Computed values

| Compound | Space group | Functional | Compression modulus [GPa] |
|---|---|---|---|
| AgO8SrW2 | P-1 | DFT-r2SCAN | 69 |